Calculated properties

r2SCAN gives Zn7Al6 (space group R-3m) a spectral width of the hyperbolic regime of 0.00 eV and an average interband dielectric loss factor ε″ over the 800–2500 nm band of 121.
r2SCAN predicts that orthorhombic CaAg2Zn10 (space group Fmmm, #69) has a spectral width of the hyperbolic regime of 0.00 eV and an average interband dielectric loss factor ε″ over the 800–2500 nm band of 59.
r2SCAN gives orthorhombic LaNiAu2 (space group Cmcm, #63) a spectral width of the hyperbolic regime of 0.00 eV and an average interband dielectric loss factor ε″ over the 800–2500 nm band of 34.
r2SCAN predicts that orthorhombic Nb4Rh (space group Fmmm, #69) has a spectral width of the hyperbolic regime of 0.00 eV and an average interband dielectric loss factor ε″ over the 800–2500 nm band of 71.
r2SCAN predicts that monoclinic Ti2Nb2Mo3 (space group C2/m, #12) has a spectral width of the hyperbolic regime of 0.00 eV and an average interband dielectric loss factor ε″ over the 800–2500 nm band of 60.
r2SCAN gives rhombohedral Zr8C4ON3 (space group R-3m, #166) a spectral width of the hyperbolic regime of 0.00 eV and an average interband dielectric loss factor ε″ over the 800–2500 nm band of 18.
r2SCAN predicts that orthorhombic Ag3ZnAl4 (space group Immm, #71) has a spectral width of the hyperbolic regime of 0.00 eV and an average interband dielectric loss factor ε″ over the 800–2500 nm band of 43.
r2SCAN predicts that hexagonal V4GeSiN2 (space group P-6m2, #187) has a spectral width of the hyperbolic regime of 0.00 eV and an average interband dielectric loss factor ε″ over the 800–2500 nm band of 56.